Simulation summary

the gas-phase dissociation SiF2(OSiMe3) → SiF(OSiMe3) + F by ωB97M-V//ωB97X-D3(BJ) (remark: not checked against measurements) => 0 K bond dissociation energy 4.37 eV
amorphous-phase HfSiO4, reaction Si-O + H2O → Si-OH + H-O of one molecule with one Si-O bond, attack on Si bonded to 4 O, cleaving one typical 1.62 Å bond to O that bridges 2 Si at 140° by r2SCAN+rVV10 (remark: not checked against measurements; a learned potential made the glass; other bonds change too; the search is unsure in glasses with a metal) => insertion energy of the intact molecule from the gas phase to a site beside the bond in the empty glass -1.31 eV